Computed values

1. O6V5 in P-1: r²SCAN+U largest site-resolved magnetic moment 1.99 Bohr magnetons, net magnetization 0.00 T, magnetic energy difference ΔE = E_other − EFM (lowest-energy other order) -195 meV per magnetic atom